Simulation summary

Formula  Symmetry  Case  Theory  Result
CsVOF4  Pnma  -  HSE06  optical dielectric constant 2.33; refractive index 1.53; birefringence magnitude 0.021; reflectivity below the band gap 0.043; electronic polarisability 8.90 Å³ per formula unit
Ni2GeSi  Pmn21  -  r2SCAN  resistivity at 300 K with current parallel to a 11 μΩ cm; ρ (I ∥ b) at 300 K 11 μΩ cm; ρ (I ∥ c) at 300 K 11 μΩ cm
AlGaTeO6  P42nm  temp. 300 K  r2SCAN  a-axis lattice thermal conductivity 23 W/(m·K); lattice contribution to the b-axis thermal conductivity 23 W/(m·K); c-axis lattice thermal conductivity 25 W/(m·K)
2H-MoTe2  P63/mmc  Te 3d core level, reference: NiTe2, in space group 164  r2SCAN  VBM-referenced binding energy (BE) 572.47 eV; binding energy shift ΔE_B -0.15 eV; core-level shift in the initial-state approximation -0.80 eV; final-state contribution to the CLS 0.65 eV
CaAg2F8  I422  -  r2SCAN  Raman shift Δν̃ of the most intense peak 528 cm-1; percent of the area under the Raman spectrum due to the strongest band 51; Raman scattering efficiency S of the strongest mode 680 ×10⁻⁹ per cm per sr; sum of the scattering efficiencies of all Raman lines 1300 ×10⁻⁹ per cm per sr; average high-frequency dielectric constant ε_∞ 2.74
Cs2KSmCl6  Fm-3m  holes  HSE06  Seebeck coefficient α for a doping density of 1e+18/cm³ at 900 K 834 μV K⁻¹; Seebeck coefficient α for a doping density of 1e+19/cm³ at 900 K 635 μV K⁻¹; Seebeck coefficient α for a doping density of 1e+20/cm³ at 900 K 437 μV K⁻¹; Seebeck coefficient α for a doping density of 1e+21/cm³ at 900 K 238 μV K⁻¹
ZnCuAgSiTe4  I-4  conduction-band electrons  HSE06 + SOC  Seebeck coefficient α for a doping density of 1e+18/cm³ at 600 K -482 μV K⁻¹; Seebeck coefficient α for a doping density of 1e+19/cm³ at 600 K -288 μV K⁻¹; Seebeck coefficient α for a doping density of 1e+20/cm³ at 600 K -124 μV K⁻¹; Seebeck coefficient α for a doping density of 1e+21/cm³ at 600 K -52 μV K⁻¹
ErSCl  Pmmn  temp. 300 K  r2SCAN+rVV10  cutoff frequency for 50% of the phonon heat transport in 100 nm grains 60 cm-1; cutoff frequency for 90% of the phonon heat transport in 100 nm grains 207 cm-1